Computed values

AlRh (space group Pm-3m, no. 221), Br trapped at a vacancy of Al; r2SCAN meta-GGA (remark: not checked against measurements; the small cell strains the interstitial, raising its energy); base-10 logarithm of the number of vacancies per host atom needed to bind half of the bromine atoms at 100 °C: -77.5; base-10 logarithm of the number of vacancies per host atom needed to bind half of the bromine atoms at 400 °C: -42.9; base-10 logarithm of the number of vacancies per host atom needed to bind half of the bromine atoms at 800 °C: -26.9
IrAl (space group Pm-3m), Br trapped at a vacancy of Ir; r2SCAN+rVV10 on rescaled r2SCAN geometries (remark: not checked against measurements; the real crystal is probably full of vacancies, unlike this ideal one; the small cell strains the interstitial, raising its energy); base-10 logarithm of the number of vacancies per host atom needed to bind half of the bromine atoms at 100 °C: -75.3; base-10 logarithm of the number of vacancies per host atom needed to bind half of the bromine atoms at 400 °C: -42.1; base-10 logarithm of the number of vacancies per host atom needed to bind half of the bromine atoms at 800 °C: -26.7